According to r2SCAN meta-GGA, Mn3NiO12Y4 [No. 2] has a magnetic moment per atom of 0.65 Bohr magnetons per atom.